Simulation summary

[DFT (LDA)] LaN2 in I4/mmm: density of states within about 0.4 eV of the Fermi level = 0.598 states/eV per atom
[DFT-HSE06] RhPt3Zn4 in P4/mmm: density of states within about 0.4 eV of the Fermi level = 0.164 states/eV per atom
[DFT-r2SCAN] β-ditantalum nitride, Sb at the Ta position (Sb_Ta), substituted fraction x = 1/18: density of states within about 0.4 eV of the Fermi level = 0.371 states/eV per atom
[DFT (LDA)] Ir2CuO6 in P42/mnm, F substituting for O (site 1 of 2), 1 in 24: density of states within about 0.4 eV of the Fermi level = 0.674 states/eV per atom
[MS-PBEl] Ni3Si4 in C2/m, #12: density of states within about 0.4 eV of the Fermi level = 0.309 states/eV per atom
[r²SCAN+SOC] BaPt2Ga2 in I4/mmm, #139, La at the Ba position (La_Ba), substituted fraction x = 1/5: density of states within about 0.4 eV of the Fermi level = 0.535 states/eV per atom
[rev-vdW-DF2] WRu2Ni2 in Fmm2, #42: density of states within about 0.4 eV of the Fermi level = 1.243 states/eV per atom
[BLYP] MnPt4Ni5 in P4/m, #83: density of states within about 0.4 eV of the Fermi level = 1.284 states/eV per atom, spin polarisation near the Fermi level = -22.06 %, largest spin moment on one atom = 3.257 μB
[DFT-HSE06] Ti2GaC MAX phase, Mg at the Ti position (Mg_Ti), substituted fraction x = 1/16: density of states within about 0.4 eV of the Fermi level = 0.290 states/eV per atom
[DFT-r2SCAN] Ti2CuAl3 in P3m1, #156, Pb at the Al position (Pb_Al) (site 2 of 3), 16.7% Pb doping: density of states within about 0.4 eV of the Fermi level = 0.730 states/eV per atom
[DFT-r2SCAN] MgScZr in P4/nmm, neutral Zr-on-Sc antisite, 24-atom cell: density of states within about 0.4 eV of the Fermi level = 0.887 states/eV per atom
[DFT-PBEsol] U2W in I4/mmm, #139, neutral antisite U on the W sublattice (U_W), cell size N_atoms = 27: density of states within about 0.4 eV of the Fermi level = 2.091 states/eV per atom
[v2-sregTM] AuSnBi in F-43m, #216, neutral antisite Bi on the Au sublattice (Bi_Au), cell size N_atoms = 24: density of states within about 0.4 eV of the Fermi level = 0.374 states/eV per atom
[DFT (LDA)] Au2Ga2Sb in P63/mmc, neutral Au-on-Sb antisite, 30-atom cell: density of states within about 0.4 eV of the Fermi level = 0.356 states/eV per atom
[DFT (LDA)] Mo2WNi3P3 in Amm2, #38: density of states within about 0.4 eV of the Fermi level = 0.642 states/eV per atom
[DFT-HSE06] Y3Sb2S in P-3m1, #164, Sn at the Sb position (Sn_Sb), substituted fraction x = 1/8: density of states within about 0.4 eV of the Fermi level = 0.229 states/eV per atom
[MS1] TaW2 in I4/mmm, #139, Mo at the W position (Mo_W), substituted fraction x = 1/18: density of states within about 0.4 eV of the Fermi level = 0.412 states/eV per atom
[DFT-PBEsol] SrRuCuO5 in C2/c, #15, neutral antisite Ru on the Cu sublattice (Ru_Cu), cell size N_atoms = 32: density of states within about 0.4 eV of the Fermi level = 0.660 states/eV per atom
[PBEsol+SOC] 1T-vanadium disulfide, Ag at the vanadium position (Ag_V), substituted fraction x = 1/9: density of states within about 0.4 eV of the Fermi level = 0.697 states/eV per atom, net spin moment of the cell = 4.137 μB, largest spin moment on one atom = 0.687 μB, largest orbital moment on one atom, in size = 0.006 μB
[DFT-HSE06] Mg2Pt6B in P4/mmm, #123: density of states within about 0.4 eV of the Fermi level = 0.400 states/eV per atom
[DFT-PBEsol] Nb5WPtAl in Pmm2, #25: density of states within about 0.4 eV of the Fermi level = 1.131 states/eV per atom, energy of mixing from W6PtAl and Nb6PtAl in the Pm-3 structure = 14.83 meV/atom
[WC] Ba2AgZn3 in Fmmm, #69, neutral Ba vacancy defect (v_Ba) (next to 2 Ag and 10 Zn), cell size N_atoms = 24: density of states within about 0.4 eV of the Fermi level = 0.656 states/eV per atom
[DFT-r2SCAN] La4Sn3 in I-43d, #220, neutral La vacancy defect (v_La), cell size N_atoms = 28: density of states within about 0.4 eV of the Fermi level = 0.661 states/eV per atom
[DFT-r2SCAN] BaPdP in P213, B substituting for P, 1 in 16: density of states within about 0.4 eV of the Fermi level = 0.407 states/eV per atom
[revTPSS] ordered In0.625Ga0.375Te in I4/mmm, #139, neutral Te vacancy defect (v_Te) (next to 1 Ga and 5 In), cell size N_atoms = 32: density of states within about 0.4 eV of the Fermi level = 0.415 states/eV per atom
[DFT-PBEsol] FeZn2Ga6 in P-62m, #189: density of states within about 0.4 eV of the Fermi level = 0.549 states/eV per atom
[DFT-PBEsol] CrCo3 in P6_3/mmc, #194, neutral antisite Co on the Cr sublattice (Co_Cr), cell size N_atoms = 24 (remark: doubtful): density of states within about 0.4 eV of the Fermi level = 1.092 states/eV per atom, spin polarisation near the Fermi level = -10.68 %, net spin moment of the cell = 11.92 μB, largest spin moment on one atom = 1.745 μB
[DFT-r2SCAN] Mg11AuZn2Ga2 in P1, #1, middle pair: density of states within about 0.4 eV of the Fermi level = 0.347 states/eV per atom
[optB88-vdW] Ti4Rh3 in R-3, #148: density of states within about 0.4 eV of the Fermi level = 1.106 states/eV per atom
[DFT-HSE06] Ti2Ru3IrAl2 in P4/mmm, #123: density of states within about 0.4 eV of the Fermi level = 0.229 states/eV per atom
[DFT-PBEsol] Ru2CoNi2Al5 in P4mm, #99: density of states within about 0.4 eV of the Fermi level = 0.443 states/eV per atom
[DFT-HSE06] Sn3Ge2 in Imma: density of states within about 0.4 eV of the Fermi level = 0.065 states/eV per atom